Relaxed structures from a DFT study of these cases:
- a regular Si-Si bond with added H near the interface of SiO2 on Si0.5Ge0.5(001) strained to Si
- a regular Si-Si bond near the interface of SiO2 on Si0.5Ge0.5(001) strained to Si

They can include metastable forms and reference structures, such as a clean host or a free molecule. Learned potentials proposed many of the starting structures, and made any amorphous part.

A periodic cell (Ge44H7O69Si89, charge -1), relaxed in r2SCAN:
209
Lattice="10.8886 0 0 0 10.8886 0 0.5626 0.159 30.5215" pbc="T T T"
O 2.864 8.164 0.124
O 8.378 2.669 0.241
Si 4.405 4.148 0.621
Si 1.694 7.087 0.581
Si 3.941 9.323 0.616
Si 1.322 1.252 0.695
Si 9.146 9.107 0.739
Si 7.285 1.541 0.756
Si 9.443 3.787 0.836
Si 7.501 7.356 0.752
Si 2.803 5.396 1.86
Ge 5.62 8.233 1.94
Ge 5.723 2.802 2.044
Si 8.308 5.502 1.991
Ge 0.141 8.234 1.961
Si 2.812 10.889 1.99
Si 8.281 10.823 2.113
Ge 0.101 2.634 2.169
Ge 4.199 6.772 3.305
Ge 4.213 1.398 3.358
Si 1.528 4.09 3.389
Ge 9.704 6.801 3.428
Si 1.484 9.571 3.426
Si 7.015 4.169 3.473
Si 6.874 9.561 3.483
Ge 9.615 1.274 3.558
Si 2.872 8.196 4.737
Si 2.88 2.775 4.79
Ge 0.166 5.407 4.849
Ge 5.549 5.444 4.837
Si 8.296 8.201 4.8
Si 8.317 2.774 4.856
Ge 0.134 10.822 4.937
Ge 5.526 10.908 4.872
Ge 1.545 1.394 6.234
Si 4.177 4.1 6.243
Ge 6.964 6.837 6.234
Ge 1.552 6.851 6.203
Si 4.153 9.52 6.227
Ge 6.956 1.407 6.25
Si 9.66 4.075 6.259
Si 9.585 9.505 6.283
Si 8.298 5.419 7.623
Si 2.849 5.464 7.629
Ge 11.026 8.203 7.643
Si 2.835 10.862 7.64
Ge 0.152 2.755 7.675
Ge 5.576 2.785 7.656
Ge 5.57 8.227 7.656
Si 8.251 10.87 7.672
Ge 4.188 1.363 9.024
Si 1.527 4.139 9.038
Ge 9.636 6.8 9.025
Ge 9.626 1.343 9.067
Si 6.971 4.11 9.059
Ge 4.176 6.835 9.076
Si 1.498 9.549 9.069
Si 6.909 9.559 9.12
Si 2.904 2.815 10.384
Si 8.307 8.181 10.432
Si 8.287 2.748 10.453
Ge 5.587 5.443 10.469
Ge 11.021 5.443 10.459
Si 2.823 8.224 10.494
Ge 5.471 10.88 10.542
Ge 11.019 10.864 10.508
Ge 1.562 1.491 11.773
Si 9.596 4.13 11.826
Ge 6.928 1.386 11.887
Si 4.234 4.076 11.871
Ge 1.532 6.8 11.908
Ge 6.951 6.849 11.883
Si 9.64 9.447 11.873
Si 4.013 9.606 11.996
Ge 11.052 2.857 13.168
Ge 5.55 8.286 13.248
Si 8.258 10.791 13.178
Si 2.929 5.408 13.271
Si 8.229 5.357 13.268
Ge 10.973 8.096 13.334
Si 2.661 0.155 13.394
Ge 5.575 2.772 13.371
Ge 9.807 1.186 14.373
Si 1.594 4.087 14.668
Ge 9.566 6.651 14.734
Ge 4.316 6.798 14.659
Si 6.949 9.539 14.703
Ge 4.178 1.41 14.797
Si 7.057 4.012 14.783
Si 0.884 10.831 15.023
Si 0.666 8.664 15.581
Si 8.497 2.464 15.941
Si 2.83 8.038 16.044
Ge 11.126 5.36 16.145
Si 8.356 8.231 16.079
Si 3.061 2.985 16.211
Ge 5.861 5.626 16.173
Ge 5.579 10.868 16.164
O 1.296 0.831 16.358
H 10.438 10.566 17.123
Si 10.162 3.458 17.219
Si 7.306 1.058 17.433
Si 4.246 4.548 17.434
Si 3.989 9.53 17.367
Si 1.898 6.494 17.497
Si 0.901 1.827 17.583
Si 9.375 9.681 17.558
O 2.356 2.562 17.69
Ge 7.018 7.15 17.768
O 3.056 5.48 18.085
H 3.083 10.453 18.109
O 8.213 10.743 18.074
H 9.738 3.759 18.605
O 6.842 1.982 18.693
O 5.04 3.906 18.704
O 1.153 7.159 18.797
Si 5.388 8.506 18.879
O 9.892 8.829 18.871
O 0.479 1.043 18.951
Si 6.378 3.351 19.398
O 7.598 4.422 19.426
O 9.675 6.26 19.526
Si 10.663 7.558 19.523
Si 8.07 5.97 19.649
O 5.952 9.807 19.735
O 4.805 7.48 20.041
Si 11.047 1.124 20.531
O 9.454 1.098 20.921
O 5.965 3.022 20.916
O 11.072 8.017 21.031
O 0.797 2.5 21.07
O 7.774 6.3 21.236
Si 5.705 10.355 21.234
O 0.796 10.669 21.203
O 4.709 0.733 21.345
O 3.358 2.95 21.497
Si 4.611 7.622 21.643
Si 4.798 2.296 21.754
O 7.128 10.845 21.801
O 1.641 4.908 21.86
Si 11.006 9.373 21.907
Si 1.854 3.285 21.996
O 3.079 7.233 21.997
Si 8.681 0.234 22.069
O 5.014 9.14 22.075
O 9.441 9.7 22.191
O 5.546 6.607 22.48
Si 7.057 6.08 22.671
Si 2.361 6.021 22.79
O 7.056 4.524 23.148
O 5.262 2.502 23.298
O 0.863 9.133 23.319
O 8.771 1.012 23.484
O 1.565 2.76 23.5
O 3.499 5.2 23.601
O 1.358 6.625 23.902
O 7.731 6.952 23.865
Si 6.259 3.486 24.113
H 2 3.186 24.245
Si 0.709 7.997 24.453
O 10.056 7.7 24.747
Si 8.155 1.205 24.957
O 7.259 2.554 24.974
Si 3.962 5.111 25.134
O 5.388 4.365 25.162
Si 8.612 7.196 25.197
O 7.269 10.784 25.383
O 2.794 4.21 25.819
O 4.083 6.578 25.792
O 1.394 8.502 25.812
O 9.398 1.423 25.971
O 8.735 5.79 26.013
O 8.003 8.351 26.169
O 5.487 8.831 26.173
H 2.801 10.555 26.297
Si 6.935 9.552 26.392
O 0.811 2.682 26.644
Si 4.598 7.662 26.882
Si 2.166 9.388 26.921
Si 10.207 2.218 27.113
Si 2.083 3.56 27.112
O 9.4 3.587 27.467
Si 9.008 5.167 27.483
O 3.317 8.403 27.545
O 3.167 2.608 27.835
O 5.33 4.156 27.908
O 6.951 10.181 27.895
O 5.475 6.835 27.977
O 1.122 9.915 28.047
O 1.67 4.76 28.102
O 5.426 1.454 28.239
O 10.23 6.018 28.159
O 10.393 1.164 28.337
O 7.652 5.331 28.345
Si 4.616 2.824 28.514
Si 6.064 5.449 28.584
Si 6.196 0.228 28.982
Si 0.613 5.531 29.049
Si 11.056 10.749 29.056
O 9.936 9.75 29.68
O 1.423 6.733 29.768
H 7.759 7.29 29.842
O 5.129 10.208 29.8
O 7.277 0.91 29.963
O 4.465 3.13 30.098
O 10.918 4.481 30.116
H 2.447 2.33 30.228
O 5.765 5.398 30.183
O 0.997 0.334 30.353

A periodic cell (Ge44H7O69Si89, net moment 1 μB), relaxed in r2SCAN:
209
Lattice="10.8886 0 0 0 10.8886 0 0.5626 0.159 30.5215" pbc="T T T"
O 2.864 8.168 0.126
O 8.379 2.674 0.243
Si 4.402 4.147 0.615
Si 1.693 7.089 0.574
Si 3.94 9.326 0.614
Si 1.319 1.252 0.69
Si 7.498 7.356 0.749
Si 9.143 9.106 0.736
Si 7.287 1.544 0.751
Si 9.443 3.791 0.835
Si 2.801 5.399 1.853
Ge 5.62 8.237 1.937
Ge 5.722 2.804 2.038
Si 8.307 5.505 1.99
Ge 0.14 8.235 1.954
Si 2.812 10.893 1.987
Si 8.281 10.825 2.107
Ge 0.103 2.64 2.165
Ge 4.199 6.774 3.297
Ge 4.215 1.402 3.352
Si 1.529 4.095 3.384
Ge 9.706 6.805 3.423
Si 1.482 9.572 3.416
Ge 9.616 1.278 3.549
Si 7.013 4.171 3.466
Si 6.875 9.565 3.477
Si 2.873 8.198 4.726
Si 2.883 2.78 4.782
Si 8.318 2.777 4.846
Ge 0.168 5.412 4.842
Ge 5.548 5.447 4.827
Si 8.3 8.207 4.793
Ge 5.528 0.025 4.865
Ge 0.133 10.823 4.925
Ge 1.547 1.391 6.216
Ge 6.958 1.413 6.242
Si 4.18 4.106 6.237
Si 9.66 4.081 6.247
Ge 6.965 6.839 6.22
Ge 1.555 6.855 6.196
Si 4.152 9.524 6.214
Si 9.585 9.514 6.278
Ge 0.155 2.752 7.649
Ge 5.579 2.791 7.649
Si 8.296 5.423 7.61
Si 2.856 5.471 7.624
Ge 0.14 8.21 7.631
Ge 5.571 8.232 7.637
Si 2.84 10.867 7.626
Si 8.251 10.881 7.668
Ge 4.19 1.368 9.013
Si 1.532 4.125 9.011
Ge 9.633 6.809 9.005
Ge 9.628 1.363 9.058
Si 6.973 4.117 9.052
Ge 4.192 6.842 9.069
Si 1.506 9.553 9.054
Si 6.898 9.568 9.103
Si 2.911 2.819 10.376
Ge 11.014 5.423 10.41
Si 8.292 8.187 10.405
Si 8.287 2.763 10.454
Ge 5.6 5.451 10.471
Si 2.837 8.236 10.48
Ge 5.466 10.886 10.536
Ge 11.031 10.882 10.483
Ge 1.56 1.502 11.77
Si 9.595 4.16 11.823
Ge 1.558 6.75 11.833
Si 9.622 9.479 11.816
Ge 6.927 1.392 11.878
Si 4.242 4.08 11.862
Ge 6.958 6.869 11.89
Si 4.014 9.614 12.002
Ge 11.055 2.886 13.152
Ge 10.94 8.034 13.175
Si 8.258 10.796 13.168
Si 2.934 5.404 13.263
Si 8.258 5.407 13.294
Ge 5.551 8.297 13.26
Si 2.68 0.193 13.41
Ge 5.588 2.79 13.364
Ge 9.762 1.249 14.351
Si 1.606 4.086 14.666
Ge 4.329 6.782 14.656
Si 6.965 9.547 14.704
Ge 4.205 1.43 14.819
Si 7.059 4.051 14.78
Ge 9.615 6.698 14.776
Si 0.836 10.956 15.01
Si 0.888 8.737 15.218
Si 8.48 2.508 15.945
Si 2.868 8.002 16.083
Si 8.354 8.244 16.105
Si 3.062 2.994 16.226
Ge 11.141 5.344 16.154
Ge 5.861 5.634 16.195
Ge 5.606 10.871 16.172
O 1.245 0.819 16.406
Si 10.147 3.474 17.238
H 10.628 10.311 17.205
Si 7.328 1.082 17.431
Si 4.004 9.549 17.374
Si 4.243 4.556 17.454
Si 1.872 6.483 17.524
Si 0.882 1.846 17.619
Si 9.403 9.652 17.619
O 2.345 2.566 17.695
Ge 7.033 7.141 17.792
O 8.32 10.814 18.034
O 3.051 5.496 18.098
H 3.084 10.467 18.1
H 9.715 3.786 18.616
O 6.84 1.976 18.698
O 5.033 3.899 18.713
O 1.109 7.193 18.78
Si 5.395 8.501 18.89
O 9.8 8.772 18.945
O 0.449 1.051 18.968
Si 6.367 3.338 19.416
O 7.585 4.41 19.435
O 9.683 6.21 19.563
Si 10.637 7.53 19.579
Si 8.072 5.946 19.684
O 5.959 9.807 19.73
O 4.797 7.473 20.033
Si 11.036 1.116 20.559
O 9.443 1.084 20.937
O 5.952 3.006 20.926
O 0.791 2.49 21.089
O 11.075 7.996 21.067
Si 5.702 10.345 21.241
O 0.788 10.651 21.204
O 4.706 0.721 21.346
O 7.769 6.291 21.255
O 3.348 2.934 21.509
Si 4.599 7.608 21.642
Si 4.787 2.281 21.773
O 7.125 10.825 21.808
O 1.634 4.898 21.867
Si 11.006 9.364 21.936
Si 1.848 3.277 22.018
O 3.067 7.218 21.984
Si 8.675 0.221 22.092
O 5.006 9.125 22.063
O 9.44 9.689 22.209
O 5.534 6.59 22.469
Si 7.042 6.068 22.691
Si 2.354 6.013 22.798
O 7.044 4.51 23.154
O 5.259 2.485 23.311
O 0.869 9.133 23.341
O 8.762 1.007 23.497
O 1.558 2.753 23.518
O 3.497 5.195 23.603
O 1.356 6.623 23.907
O 7.703 6.946 23.882
Si 6.252 3.475 24.128
H 1.985 3.178 24.269
Si 0.699 7.987 24.469
O 10.04 7.689 24.724
Si 8.15 1.199 24.974
O 7.254 2.548 24.989
Si 3.954 5.107 25.14
O 5.379 4.358 25.168
Si 8.603 7.189 25.204
O 7.266 10.777 25.389
O 2.784 4.207 25.818
O 4.077 6.575 25.793
O 1.365 8.478 25.84
O 9.396 1.417 25.982
O 8.732 5.783 26.015
O 8.005 8.347 26.178
O 5.487 8.825 26.175
H 2.781 10.538 26.276
Si 6.933 9.545 26.399
O 0.806 2.679 26.649
Si 4.595 7.659 26.884
Si 2.156 9.38 26.926
Si 10.205 2.216 27.122
Si 2.079 3.557 27.115
O 9.396 3.584 27.475
Si 9.005 5.164 27.486
O 3.314 8.402 27.546
O 3.166 2.605 27.834
O 5.328 4.155 27.911
O 6.95 10.175 27.901
O 5.471 6.833 27.98
O 1.671 4.758 28.106
O 1.128 9.919 28.06
O 5.428 1.455 28.239
O 10.228 6.017 28.158
O 10.393 1.166 28.349
O 7.65 5.333 28.349
Si 4.614 2.822 28.513
Si 6.062 5.449 28.584
Si 6.196 0.229 28.981
Si 0.614 5.534 29.046
Si 11.053 10.748 29.062
O 9.931 9.745 29.679
O 1.423 6.738 29.763
H 7.756 7.286 29.841
O 5.128 10.213 29.804
O 7.278 0.912 29.963
O 4.46 3.127 30.099
O 10.921 4.489 30.122
H 2.438 2.322 30.213
O 5.763 5.398 30.186
O 0.981 0.328 30.372

A periodic cell (Ge44H7O69Si89, charge +1), relaxed in r2SCAN:
209
Lattice="10.8886 0 0 0 10.8886 0 0.5626 0.159 30.5215" pbc="T T T"
O 2.864 8.154 0.136
O 8.379 2.664 0.252
Si 4.394 4.141 0.625
Si 1.69 7.08 0.579
Si 3.934 9.317 0.62
Si 1.313 1.236 0.702
Si 9.135 9.097 0.738
Si 7.283 1.538 0.757
Si 9.447 3.781 0.835
Si 7.498 7.343 0.752
Si 2.797 5.39 1.862
Ge 5.62 8.226 1.936
Ge 5.72 2.796 2.042
Si 8.309 5.492 1.99
Ge 0.137 8.227 1.954
Si 2.809 10.875 1.996
Si 8.278 10.816 2.11
Ge 0.107 2.633 2.172
Ge 4.217 1.386 3.349
Ge 4.204 6.76 3.296
Si 1.533 4.081 3.39
Ge 9.712 6.789 3.42
Si 1.487 9.548 3.42
Ge 9.62 1.261 3.549
Si 7.019 4.155 3.466
Si 6.878 9.549 3.477
Si 2.877 8.172 4.731
Si 2.89 2.763 4.781
Si 8.322 2.76 4.845
Ge 0.169 5.394 4.843
Ge 5.553 5.431 4.821
Si 8.307 8.189 4.786
Ge 0.142 10.803 4.919
Ge 5.53 10.896 4.861
Ge 1.55 1.375 6.21
Ge 6.962 1.392 6.237
Si 4.195 4.083 6.23
Si 9.664 4.064 6.248
Ge 1.569 6.815 6.202
Ge 6.975 6.818 6.211
Si 4.155 9.507 6.207
Si 9.609 9.484 6.267
Ge 0.163 2.736 7.649
Ge 5.589 2.773 7.648
Si 2.869 5.424 7.632
Si 8.298 5.403 7.609
Ge 0.151 8.167 7.629
Ge 5.58 8.211 7.619
Si 2.839 10.85 7.615
Si 8.284 10.865 7.638
Ge 4.181 1.357 9
Si 1.549 4.075 9.037
Ge 4.21 6.81 9.047
Ge 9.648 6.765 9.016
Si 1.51 9.526 9.035
Si 6.944 9.544 9.046
Ge 9.632 1.354 9.052
Si 6.984 4.095 9.055
Si 2.897 2.751 10.43
Ge 11.022 5.366 10.43
Si 2.857 8.209 10.44
Si 8.299 8.164 10.383
Ge 5.546 10.893 10.439
Si 8.309 2.756 10.467
Ge 5.604 5.421 10.465
Ge 11.019 10.841 10.458
Ge 1.546 1.375 11.821
Ge 1.557 6.745 11.808
Si 9.597 9.481 11.8
Ge 6.918 1.396 11.862
Si 4.232 4.067 11.861
Si 9.657 4.077 11.886
Ge 7.009 6.816 11.864
Si 4.167 9.567 11.857
Ge 10.945 8.066 13.16
Ge 5.595 8.25 13.2
Si 8.206 10.782 13.166
Si 2.883 0.075 13.302
Ge 11.091 2.754 13.255
Si 2.917 5.402 13.25
Si 8.338 5.426 13.3
Ge 5.585 2.801 13.365
Ge 9.566 1.297 14.445
Si 1.637 9.293 14.373
Ge 4.302 6.822 14.611
Si 1.598 4.085 14.671
Si 6.909 9.544 14.689
Ge 4.19 1.428 14.826
Si 7.026 4.147 14.766
Ge 9.645 6.786 14.783
H 0.458 9.583 15.483
Si 8.365 2.645 16
Si 2.848 8.131 15.971
Si 10.684 10.873 16.026
Ge 11.112 5.371 16.109
Ge 5.823 5.705 16.149
Si 8.257 8.244 16.106
Si 3.045 3.013 16.227
Ge 5.589 10.888 16.175
O 1.063 0.831 16.572
Si 10.094 3.577 17.272
Si 4.218 4.632 17.396
Si 1.795 6.587 17.395
Si 3.968 9.6 17.366
Si 7.238 1.175 17.452
Si 9.303 9.758 17.507
Si 0.838 1.971 17.737
O 2.336 2.592 17.702
Ge 6.942 7.182 17.804
O 3.033 5.652 17.923
H 3.022 10.533 18.036
O 8.259 10.908 18.034
H 9.668 3.951 18.633
O 6.72 2.052 18.715
O 4.98 4.045 18.704
O 1.082 7.275 18.683
O 9.932 8.975 18.788
Si 5.325 8.555 18.91
O 0.357 1.165 19.049
Si 6.293 3.442 19.424
O 7.546 4.482 19.425
O 9.61 6.401 19.479
Si 10.629 7.673 19.488
Si 8.025 6.026 19.683
O 5.906 9.862 19.73
O 4.75 7.523 20.05
Si 10.956 1.217 20.646
O 5.86 3.126 20.926
O 9.363 1.159 20.991
O 11.069 8.122 20.971
O 0.701 2.6 21.151
Si 5.649 10.409 21.245
O 4.67 0.798 21.318
O 7.763 6.33 21.262
O 0.737 10.762 21.268
O 3.274 2.974 21.539
Si 4.568 7.664 21.665
Si 4.73 2.35 21.782
O 7.069 10.872 21.827
O 1.599 4.969 21.906
Si 10.966 9.431 21.928
O 3.043 7.269 22.015
Si 8.617 0.248 22.125
Si 1.791 3.35 22.075
O 4.947 9.193 22.064
O 9.386 9.712 22.169
O 5.531 6.662 22.474
Si 7.028 6.109 22.704
Si 2.339 6.066 22.841
O 7.012 4.549 23.154
O 5.229 2.528 23.31
O 0.82 9.153 23.322
O 8.739 0.986 23.545
O 1.504 2.823 23.57
O 3.488 5.236 23.621
O 7.709 6.974 23.888
O 1.351 6.674 23.956
Si 6.23 3.507 24.134
H 1.953 3.221 24.324
Si 0.679 8.043 24.489
O 10.027 7.734 24.763
Si 8.11 1.21 25.012
O 7.232 2.571 24.983
O 5.365 4.386 25.183
Si 3.933 5.12 25.163
Si 8.592 7.215 25.225
O 7.209 10.799 25.418
O 2.767 4.194 25.815
O 4.038 6.58 25.834
O 1.364 8.581 25.829
O 9.349 1.425 26.026
O 8.726 5.805 26.027
O 7.973 8.365 26.191
O 5.453 8.829 26.196
H 2.815 10.592 26.345
Si 6.896 9.554 26.419
O 0.783 2.675 26.662
Si 4.561 7.669 26.916
Si 2.157 9.431 26.953
Si 10.18 2.228 27.148
Si 2.057 3.555 27.119
O 9.383 3.604 27.492
Si 8.988 5.182 27.5
O 3.282 8.416 27.573
O 3.144 2.612 27.848
O 5.303 4.165 27.924
O 6.927 10.174 27.923
O 5.44 6.845 28.011
O 1.648 4.771 28.091
O 1.117 9.954 28.081
O 5.412 1.463 28.25
O 10.205 6.031 28.188
O 10.37 1.187 28.384
O 7.626 5.347 28.351
Si 4.594 2.828 28.523
Si 6.04 5.457 28.597
Si 6.176 0.236 28.993
Si 0.601 5.534 29.05
Si 11.03 10.762 29.083
O 9.913 9.742 29.684
O 1.418 6.73 29.774
H 7.757 7.271 29.845
O 5.108 10.222 29.818
O 7.263 0.912 29.974
O 4.444 3.126 30.112
O 10.927 4.475 30.125
H 2.441 2.286 30.212
O 5.756 5.395 30.203
O 0.942 0.323 30.412

A periodic cell (Ge44H7O69Si89, net moment 1 μB), relaxed in r2SCAN:
209
Lattice="10.8886 0 0 0 10.8886 0 0.5626 0.159 30.5215" pbc="T T T"
O 2.854 8.17 0.116
O 8.371 2.678 0.245
Si 4.4 4.141 0.638
Si 1.68 7.099 0.57
Si 3.926 9.332 0.605
Si 1.309 1.263 0.7
Si 7.496 7.359 0.745
Si 9.137 9.107 0.737
Si 7.282 1.55 0.763
Si 9.431 3.799 0.832
Si 2.791 5.402 1.844
Ge 5.615 8.244 1.919
Si 8.301 5.509 1.985
Ge 0.137 8.242 1.954
Si 2.808 10.893 1.98
Ge 5.725 2.804 2.052
Si 8.284 10.829 2.105
Ge 0.102 2.659 2.161
Ge 4.216 1.393 3.342
Ge 4.2 6.775 3.277
Si 1.53 4.101 3.38
Ge 9.71 6.8 3.411
Si 1.493 9.568 3.408
Ge 9.623 1.28 3.538
Si 7.021 4.173 3.464
Si 6.876 9.563 3.463
Si 2.879 8.189 4.715
Si 2.888 2.778 4.762
Si 8.326 2.777 4.836
Ge 0.17 5.41 4.834
Ge 5.551 5.45 4.805
Si 8.306 8.203 4.769
Ge 5.532 10.907 4.85
Ge 0.153 10.828 4.901
Ge 1.555 1.398 6.198
Ge 6.966 1.407 6.22
Si 4.193 4.097 6.205
Si 9.666 4.079 6.237
Ge 1.57 6.834 6.186
Ge 6.974 6.834 6.192
Si 4.159 9.518 6.194
Si 9.62 9.502 6.233
Ge 0.167 2.757 7.637
Ge 5.586 2.79 7.621
Si 2.872 5.438 7.606
Si 8.3 5.422 7.591
Ge 0.153 8.192 7.607
Ge 5.585 8.223 7.603
Si 2.843 10.866 7.596
Si 8.304 10.879 7.603
Ge 4.189 1.37 8.976
Ge 9.646 1.358 9.029
Si 1.547 4.107 9.017
Si 6.983 4.107 9.027
Ge 4.21 6.816 9.022
Ge 9.645 6.797 8.988
Si 1.518 9.541 9.017
Si 6.975 9.555 9.004
Si 2.891 2.765 10.394
Si 8.313 2.764 10.423
Ge 5.607 5.435 10.44
Ge 11.032 5.426 10.401
Si 2.868 8.219 10.412
Si 8.306 8.185 10.374
Ge 11.024 10.846 10.446
Ge 5.585 10.898 10.377
Ge 1.569 1.375 11.793
Ge 6.939 1.39 11.817
Si 4.218 4.084 11.821
Si 9.648 4.118 11.809
Ge 1.534 6.809 11.809
Ge 7.003 6.832 11.845
Si 9.609 9.486 11.808
Si 4.229 9.568 11.781
Ge 11.072 2.794 13.149
Si 2.904 5.435 13.2
Ge 10.996 8.156 13.219
Ge 5.599 8.255 13.201
Si 8.236 10.816 13.161
Si 2.953 10.917 13.197
Ge 5.593 2.799 13.282
Si 8.336 5.436 13.257
Ge 9.613 1.368 14.402
Si 1.597 9.522 14.466
Si 1.574 4.092 14.575
Ge 4.242 6.848 14.596
Ge 4.227 1.399 14.72
Si 6.989 4.146 14.688
Ge 9.641 6.785 14.745
Si 6.934 9.542 14.687
Si 10.853 10.668 15.577
H 9.882 9.553 15.725
Si 8.323 2.654 15.921
Si 2.775 8.16 15.949
Si 2.925 2.869 16.085
Ge 11.078 5.32 16.053
Ge 5.689 5.594 16.082
Si 8.206 8.17 16.128
Ge 5.585 10.872 16.158
O 11.158 0.268 17.103
Si 10.032 3.526 17.219
O 2.094 2.093 17.283
Si 4.07 4.503 17.323
Si 1.722 6.568 17.346
Si 3.94 9.591 17.35
Si 7.236 1.201 17.405
Si 0.574 1.735 17.729
Ge 6.802 7.096 17.77
O 2.926 5.57 17.859
O 8.366 0.149 18.012
Si 8.586 9.417 18.019
H 3.01 10.557 17.994
O 4.857 3.965 18.647
H 9.59 3.957 18.56
O 6.672 2.049 18.674
O 0.996 7.219 18.656
Si 5.249 8.508 18.908
O 9.872 8.958 18.911
O 0.468 1.499 19.307
Si 6.181 3.412 19.387
O 7.422 4.463 19.446
O 9.525 6.348 19.46
Si 10.569 7.599 19.507
Si 7.927 6.007 19.656
O 5.849 9.789 19.777
O 4.625 7.494 20.049
Si 10.894 1.187 20.799
O 5.716 3.086 20.883
O 9.278 1.028 20.997
O 11.045 7.992 21.003
O 7.703 6.341 21.245
Si 5.579 10.327 21.288
O 0.665 10.656 21.255
O 4.629 0.734 21.364
O 0.505 2.446 21.65
O 3.148 2.847 21.596
Si 4.47 7.602 21.662
Si 4.644 2.295 21.79
Si 10.921 9.322 21.926
O 7.004 10.744 21.908
O 2.959 7.165 22.031
Si 8.563 0.119 22.145
O 1.515 4.844 22.089
O 4.834 9.128 22.094
O 9.336 9.583 22.184
Si 1.738 3.232 22.31
O 5.464 6.613 22.455
Si 6.973 6.091 22.675
Si 2.297 5.988 22.921
O 6.984 4.524 23.107
O 5.189 2.517 23.302
O 0.794 9.079 23.323
O 8.75 0.873 23.554
O 3.496 5.196 23.668
O 1.686 2.756 23.846
O 7.632 6.947 23.886
Si 6.223 3.482 24.099
O 1.362 6.629 24.065
H 2.184 3.228 24.52
Si 0.64 8 24.514
O 9.98 7.676 24.729
O 7.249 2.543 24.916
Si 8.125 1.186 25.001
O 5.404 4.36 25.189
Si 3.98 5.111 25.196
Si 8.54 7.185 25.204
O 7.209 10.803 25.455
O 4.098 6.583 25.831
O 2.825 4.211 25.899
O 1.264 8.578 25.869
O 9.369 1.442 26.002
O 8.677 5.781 26.017
O 7.952 8.346 26.18
O 5.44 8.857 26.239
H 2.797 10.551 26.3
Si 6.899 9.552 26.442
O 0.788 2.707 26.713
Si 4.561 7.676 26.933
Si 2.127 9.419 26.947
Si 10.176 2.237 27.148
Si 2.073 3.564 27.174
O 9.354 3.598 27.49
Si 8.973 5.178 27.49
O 3.247 8.39 27.556
O 3.15 2.598 27.889
O 5.299 4.176 27.934
O 6.956 10.164 27.947
O 5.432 6.858 28.04
O 1.677 4.786 28.141
O 10.212 6.027 28.139
O 1.135 9.985 28.095
O 5.44 1.47 28.233
O 10.347 1.184 28.374
O 7.625 5.359 28.362
Si 4.612 2.825 28.534
Si 6.039 5.466 28.613
Si 6.185 0.24 28.994
Si 0.589 5.557 29.048
Si 11.024 10.777 29.087
O 9.918 9.744 29.679
O 1.381 6.768 29.77
H 7.765 7.289 29.834
O 5.094 10.234 29.795
O 7.258 0.917 29.985
O 4.477 3.111 30.124
O 10.891 4.504 30.112
H 2.438 2.308 30.206
O 5.762 5.396 30.215
O 0.923 0.358 30.414
